tungsten disilicide (WSi2) [#139], Ag diffusing interstitially | DFT-r2SCAN (remark: not checked against measurements) | activation energy for migration within the (001) plane: 2.73 eV | upper bound on the migration barrier for three-dimensional diffusion: 3.38 eV
vacancy left by removing one Zr atom from the Al/Zr-terminated (001) surface of CrB-type ZrAl, ideal cut | RPBE (remark: the same calculation in r2SCAN missed its lab check on pure metals' adatoms; its lowest form is Al vacancy plus Al on Zr's site; uses lower magnetic states in which it wasn't relaxed; this ideal face wouldn't be stable in equilibrium) | hopping barrier along [100]: 1.87 eV | sum of formation and migration energies for diffusion along [100], stoichiometric composition at 300 °C: 2.57 eV | diffusion barrier along [100] measured from the lowest-energy metastable state on the pathway: 1.43 eV
tantalum metal (Ta) [#229], W diffusion by exchange with a vacancy, on Ta's site, paired with a vacancy of Ta | DFT-r2SCAN (remark: not checked against measurements) | migration energy for three-dimensional diffusion: 1.52 eV | energy of the highest solute–vacancy exchange transition state above the lowest-energy solute–vacancy pair: 1.52 eV | solute–vacancy binding energy (positive = attractive): 0.10 eV
Ta4N3 [#139], Ta diffusion via vacancies, an ordered alloy, self-diffusion | RPBE on r2SCAN geometries (remark: not checked against measurements; activation energies built on it missed their lab check) | activation energy for migration within the (001) plane: 3.46 eV | upper bound on the migration barrier for three-dimensional diffusion: 4.62 eV
Al2Lu [Fd-3m], Lu vacancy | DFT-PBEsol (remark: the same calculation in r2SCAN missed its lab check on diffusion in compounds) | E_mig: 0.89 eV | activation energy for diffusion (formation + migration), stoichiometric crystal at 300 °C: 2.89 eV
ruthenium aluminide (RuAl) [#221], Ta diffusion by exchange with a vacancy, on Al's site, paired with a vacancy of Al | optB86b-vdW on r2SCAN geometries (remark: not checked against measurements; activation energies built on it missed their lab check) | migration energy for three-dimensional diffusion: 3.85 eV | energy of the highest solute–vacancy exchange transition state above the lowest-energy solute–vacancy pair: 3.85 eV
titanium disilicide (TiSi2) [#70], Nb diffusing interstitially, axes a < b < c | optB86b-vdW on r2SCAN geometries (remark: not checked against measurements; a lower, disordered structure isn't counted) | activation energy for migration in the [101] direction: 1.53 eV | migration energy for three-dimensional diffusion: 1.63 eV | transition-state solution energy of Nb, highest saddle, vs. elemental bulk Nb: 4.13 eV | energy of the true interstitial relative to the lowest-energy configuration, in which it occupies a host site: 0.29 eV | diffusion barrier between interstitial sites, excluding paths that rest on a host atom's site: 1.33 eV
zirconium mononitride (ZrN) [#225], Co diffusion by exchange with a vacancy, on N's site, paired with a vacancy of N | PBEsol on r2SCAN geometries (remark: not checked against measurements; activation energies built on it missed their lab check) | migration energy for three-dimensional diffusion: 2.90 eV | energy of the highest solute–vacancy exchange transition state above the lowest-energy solute–vacancy pair: 2.26 eV
hafnium mononitride (HfN) [#225], Ag diffusion by exchange with a vacancy, on Hf's site, paired with a vacancy of Hf | optB86b-vdW on r2SCAN geometries (remark: not checked against measurements; activation energies built on it missed their lab check) | migration energy for three-dimensional diffusion: 3.62 eV | energy of the highest solute–vacancy exchange transition state above the lowest-energy solute–vacancy pair: 0.51 eV
dimolybdenum nitride (Mo2N) [#141], Ru diffusing interstitially | optB86b-vdW on r2SCAN geometries (remark: not checked against measurements; the host's order may not be its lowest; the perfect host can distort, which makes this less sure; a lower, rearranged form of the interstitial may be missing; a lower, disordered structure isn't counted) | migration energy for three-dimensional diffusion: 1.41 eV | transition-state solution energy of Ru, highest saddle, vs. elemental bulk Ru: 6.33 eV
aluminum nitride (AlN), diffusion of the S_{N}-v_{N} complex, path: the lowest for long-range travel within one plane, charge +2 | DFT-r2SCAN (remark: the pair may not be bound; a doubtful electronic state; not checked against measurements) | E_mig: 4.68 eV
magnesia (MgO), As diffusing interstitially, path: the lowest for long-range travel, charge +3 | DFT-r2SCAN (remark: not checked against measurements) | E_mig: 1.90 eV | migration volume (positive if pressure raises the barrier): 4.1 Å^3 | rate of change of the diffusion barrier with equibiaxial tensile strain in the (001) plane, lowest value over orientations: -259 meV/% | maximum ∂E_m/∂ε_biax over orientations, (001) plane, tensile strain positive: 41 meV/% | lower limit over orientations of the slope of hopping barrier versus tensile strain, uniaxial loading along [110]: -157 meV/% | maximum strain derivative of the migration barrier over orientations, uniaxial stress along [110] (tensile strain positive): 19 meV/%
Ru2Al3 [#139], Al interstitial (Al_{i}) | DFT-r2SCAN (remark: this method missed its lab check on diffusion in compounds; uses lower magnetic states in which it wasn't relaxed) | activation energy for migration within the ab plane: 0.01 eV | activation energy for diffusion in the basal plane (formation + migration), stoichiometric crystal at 300 °C: 5.30 eV
Al adatom on Al-terminated D513 Ni2Al3(10-11), ideal cut, lowest-energy termination | RPBE (remark: the same calculation in r2SCAN missed its lab check on pure metals' adatoms) | hopping barrier along [010]: 0.76 eV | migration barrier across [010]: 0.97 eV
ditantalum silicide (Ta2Si) [#140], missing Si atom (VSi) | DFT-r2SCAN (remark: this method missed its lab check on diffusion in compounds; a lower path may exist) | activation energy for migration within the ab plane: 6.98 eV | activation energy for diffusion in the basal plane (formation + migration), stoichiometric crystal at 300 °C: 9.70 eV
A-type lanthana, W diffusing interstitially, path: the lowest for long-range travel within one plane, charge +2 | DFT-r2SCAN (remark: not checked against measurements) | E_mig: 2.22 eV | migration volume (positive if pressure raises the barrier): 27.8 Å^3 | biaxial strain sensitivity of the activation energy for migration, (001) plane, tension positive: 26 meV/% | lower limit over orientations of the slope of hopping barrier versus tensile strain, uniaxial loading along [100]: -117 meV/% | maximum strain derivative of the migration barrier over orientations, uniaxial stress along [100] (tensile strain positive): 81 meV/%
Pt2Al3 [#164], missing Pt atom (VPt) | DFT-r2SCAN (remark: this method missed its lab check on diffusion in compounds; a lower path may exist) | activation energy for migration along [001]: 3.07 eV | defect formation energy plus migration barrier along the c axis, stoichiometric crystal at 300 °C: 4.70 eV
Si surface vacancy on ThSi2-structured LaSi2(112) with Si termination, ideal cut, lowest-energy termination | DFT-r2SCAN (remark: this method missed its lab check on pure metals' adatoms; this ideal face wouldn't be stable in equilibrium) | migration barrier across [-110]: 1.30 eV | sum of formation and migration energies for diffusion across [-110], stoichiometric composition at 300 °C: 2.27 eV
diffusion of the Al self-interstitial along the Σ9 (221)[1-10] symmetric tilt grain boundary in CsCl-type NiAl | DFT-PBEsol (remark: not checked against measurements; the defect's lowest form includes an antisite, and might come apart) | migration barrier E_m, [1-10] direction: 1.02 eV | migration barrier E_m, [11-4] direction: 2.16 eV | migration barrier along the easiest direction, referenced to bulk: 0.69 eV | migration barrier in the easiest direction minus the bulk's, plus the segregation energy: -4.20 eV
diffusion of the Co self-interstitial in bulk CoSi2 | r2SCAN+rVV10 (remark: the same calculation in r2SCAN missed its lab check) | E_mig: 2.74 eV
tungsten carbide (WC) [#187], W diffusion via vacancies, self-diffusion | DFT-r2SCAN (remark: not checked against measurements; activation energies built on it missed their lab check) | migration energy for three-dimensional diffusion: 4.02 eV
rhenium (Re) [#194], Co diffusion by exchange with a vacancy, on Re's site, paired with a vacancy of Re | DFT-r2SCAN (remark: not checked against measurements) | activation energy for migration in the [001] direction: 1.78 eV | upper bound on the migration barrier for three-dimensional diffusion: 1.80 eV | energy of the highest solute–vacancy exchange transition state above the lowest-energy solute–vacancy pair: 1.78 eV | solute–vacancy binding energy (positive = attractive): 0.09 eV
Al5W [P6322], interstitial Al | RPBE (remark: the same calculation in r2SCAN missed its lab check on diffusion in compounds) | activation energy for migration within the ab plane: 0.22 eV | activation energy for diffusion in the basal plane (formation + migration), stoichiometric crystal at 300 °C: 4.54 eV | activation energy for migration along [001]: 0.08 eV | defect formation energy plus migration barrier along the c axis, stoichiometric crystal at 300 °C: 4.41 eV
tantalum hemicarbide (Ta2C) [#164], Ru diffusion by exchange with a vacancy, on Ta's site, paired with a vacancy of Ta | PBEsol on r2SCAN geometries (remark: not checked against measurements; a structure wasn't relaxed in its final electronic state; activation energies built on it missed their lab check) | activation energy for migration within the (001) plane: 2.87 eV | upper bound on the migration barrier for three-dimensional diffusion: 3.48 eV | energy of the highest solute–vacancy exchange transition state above the lowest-energy solute–vacancy pair: 2.87 eV
Mo surface vacancy on bcc Mo(110), in a larger cell of 126 sites, ideal cut | RPBE (remark: the same calculation in r2SCAN missed its lab check on pure metals' adatoms) | hopping barrier along [001]: 1.16 eV | migration barrier across [001]: 1.16 eV
beta-Ga2O3 [C2/m], Ag migration by the interstitial mechanism, path: the lowest for long-range travel along one line, charge +1 | DFT-r2SCAN (remark: not checked against measurements) | E_mig: 0.10 eV | migration volume (positive if pressure raises the barrier): -0.3 Å^3 | biaxial strain sensitivity of the activation energy for migration, (001) plane, tension positive: -14 meV/% | dE_m/dε (uniaxial stress ∥ [100], tensile ε > 0): -7 meV/%
cubic boron arsenide [#216], H diffusing interstitially, path: the lowest for long-range travel, charge -1 | DFT-PBEsol (remark: not checked against measurements) | E_mig: 0.92 eV | migration volume (positive if pressure raises the barrier): 0.7 Å^3 | rate of change of the diffusion barrier with equibiaxial tensile strain in the (001) plane, lowest value over orientations: -51 meV/% | maximum ∂E_m/∂ε_biax over orientations, (001) plane, tensile strain positive: 76 meV/% | lower limit over orientations of the slope of hopping barrier versus tensile strain, uniaxial loading along [110]: -116 meV/% | maximum strain derivative of the migration barrier over orientations, uniaxial stress along [110] (tensile strain positive): 66 meV/%
the Ir adatom on fcc Ir(311), ideal cut | DFT-r2SCAN (remark: this method missed its lab check; uses lower magnetic states in which it wasn't relaxed) | hopping barrier along [0-11]: 1.00 eV | E_a (E_f + E_m) for diffusion along [0-11]: 1.53 eV | migration barrier across [0-11]: 1.58 eV | total diffusion barrier perpendicular to [0-11] (formation energy plus migration barrier): 2.11 eV
vacancy left by removing one Y atom from the Si/Y-terminated (001) surface of CrB-type YSi, ideal cut | DFT-PBEsol (remark: the same calculation in r2SCAN missed its lab check on pure metals' adatoms; this ideal face wouldn't be stable in equilibrium) | hopping barrier along [100]: 1.72 eV | sum of formation and migration energies for diffusion along [100], stoichiometric composition at 300 °C: 2.84 eV
molybdenum monocarbide (MoC) [#187], Co diffusing interstitially | PBEsol on r2SCAN geometries (remark: not checked against measurements) | activation energy for migration within the (001) plane: 1.93 eV | upper bound on the migration barrier for three-dimensional diffusion: 4.31 eV | transition-state solution energy of Co, highest saddle, vs. elemental bulk Co: 7.02 eV
tantalum disilicide (TaSi2) [#180], Li diffusion by exchange with a vacancy, on Si's site, paired with a vacancy of Si | DFT-r2SCAN (remark: not checked against measurements; a lower, disordered structure isn't counted; activation energies built on it missed their lab check) | activation energy for migration in the [001] direction: 0.70 eV | upper bound on the migration barrier for three-dimensional diffusion: 1.41 eV | energy of the highest solute–vacancy exchange transition state above the lowest-energy solute–vacancy pair: 0.24 eV
dititanium nitride (Ti2N) [#136], Mo diffusion by exchange with a vacancy, on Ti's site, paired with a vacancy of Ti | RPBE on r2SCAN geometries (remark: not checked against measurements; activation energies built on it missed their lab check) | migration energy for three-dimensional diffusion: 3.05 eV | energy of the highest solute–vacancy exchange transition state above the lowest-energy solute–vacancy pair: 3.05 eV